- Ru5Ni3 (P-6m2), Ag substituting for Ru (site 2 of 3), 20% Ag: SCAN average DOS within approximately ±0.4 eV of the Fermi level 1.162 states/eV per atom
- tetragonal ZnY2Sb4 (#115): SG4 average DOS within approximately ±0.4 eV of the Fermi level 0.304 states/eV per atom
- trigonal VCr4Te8 (#164), Se-for-Te substitution (3-fold site), 1 of 16 replaced: DFT-PBEsol average DOS within approximately ±0.4 eV of the Fermi level 0.584 states/eV per atom, spin polarization ratio near the Fermi energy 66.26 %, total magnetization of the cell 25.49 μB, largest local spin magnetic moment μ_spin 2.943 μB
- CaCuO2 (P4/mmm), Mo substituting for Cu, 1 in 8: DFT-r2SCAN average DOS within approximately ±0.4 eV of the Fermi level 0.252 states/eV per atom
- trigonal Cu2MgSrSi2 (#164): TM average DOS within approximately ±0.4 eV of the Fermi level 0.405 states/eV per atom
- hexagonal Ga2Au2Sb (#194): r2SCAN+SOC average DOS within approximately ±0.4 eV of the Fermi level 0.342 states/eV per atom
- tetragonal AgCa2 (#139), Mg-for-Ag substitution, 1 of 9 replaced: DFT-PBEsol average DOS within approximately ±0.4 eV of the Fermi level 0.855 states/eV per atom
- monoclinic In2Au3Sb (#12), neutral H interstitial, 36 atoms per supercell: DFT-HSE06 (remark: doubtful) average DOS within approximately ±0.4 eV of the Fermi level 0.322 states/eV per atom
- orthorhombic InPtSr (#62): TM average DOS within approximately ±0.4 eV of the Fermi level 0.523 states/eV per atom
- HfNb3In2 (P1): HSEsol average DOS within approximately ±0.4 eV of the Fermi level 0.533 states/eV per atom
- monoclinic Cu2Ir7La3 (#12): optPBE-vdW average DOS within approximately ±0.4 eV of the Fermi level 0.716 states/eV per atom
- orthorhombic Ge7C (#25), P-for-Ge substitution (site 2 of 5), doped with 7.14% phosphorus: DFT-r2SCAN average DOS within approximately ±0.4 eV of the Fermi level 0.137 states/eV per atom
- orthorhombic V2TiWO8 (#65), Nb-for-vanadium substitution, 1 of 4 replaced: DFT-HSE06 average DOS within approximately ±0.4 eV of the Fermi level 0.021 states/eV per atom, spin polarization ratio near the Fermi energy 45.07 %, total magnetization of the cell 8 μB, largest local spin magnetic moment μ_spin 2.188 μB
- tetragonal AgIrBa2N (#123), B-for-N substitution, 1 of 6 replaced: DFT-r2SCAN average DOS within approximately ±0.4 eV of the Fermi level 0.383 states/eV per atom
- LaScHfPt2 (I-4m2): DFT-PBEsol average DOS within approximately ±0.4 eV of the Fermi level 0.824 states/eV per atom, G_Hill 29.53 GPa, VRH Young's modulus 81.75 GPa, c11 177.9 GPa, c12 77.37 GPa, c13 97.55 GPa
- Hf4FeCu3 (Pmmm), Cd substituting for Cu (next to 4 Cu, 2 Fe and 8 Hf), 1 in 12: r2SCAN+SOC (remark: doubtful: the cells may differ in a second way, such as a distortion that only some of them made, so their differences needn't come from the stated change) average DOS within approximately ±0.4 eV of the Fermi level 0.713 states/eV per atom
- trigonal Al3Cu2 (#164), Rh-for-Al substitution (6-fold site), 1 of 18 replaced: DFT-HSE06 average DOS within approximately ±0.4 eV of the Fermi level 0.214 states/eV per atom
- orthorhombic Au4Sr2Ge3Sb (#21): DFT (LDA) average DOS within approximately ±0.4 eV of the Fermi level 0.384 states/eV per atom
- orthorhombic Ni2WSi3 (#26): BLYP average DOS within approximately ±0.4 eV of the Fermi level 0.293 states/eV per atom
- triclinic Mo3NbSe7Te (#1), Al-for-Mo substitution (next to 5 Se and 1 Te), 1 of 6 replaced: HSE06+D3(BJ) average DOS within approximately ±0.4 eV of the Fermi level 0.360 states/eV per atom
- Pd3AuP8 (R-3): DFT-HSE06 average DOS within approximately ±0.4 eV of the Fermi level 0.298 states/eV per atom, G_Hill 76.65 GPa, VRH Young's modulus 196.6 GPa, c11 244.0 GPa, c12 93.43 GPa, c13 112.8 GPa
- hexagonal AuNi7PdAgSr2 (#187): WC average DOS within approximately ±0.4 eV of the Fermi level 1.190 states/eV per atom, spin polarization ratio near the Fermi energy -47.09 %, largest local spin magnetic moment μ_spin 0.500 μB
- tetragonal ordered Mg0.5Zn0.5Pd (#139), neutral Pd on the Zn site, 32 atoms per supercell: DFT-r2SCAN average DOS within approximately ±0.4 eV of the Fermi level 0.236 states/eV per atom
- L12 Pd3Fe, Ni-for-Fe substitution, doped with 25% nickel: DFT-PBEsol average DOS within approximately ±0.4 eV of the Fermi level 1.121 states/eV per atom, spin polarization ratio near the Fermi energy -35.93 %, total magnetization of the cell 13.69 μB, largest local spin magnetic moment μ_spin 3.284 μB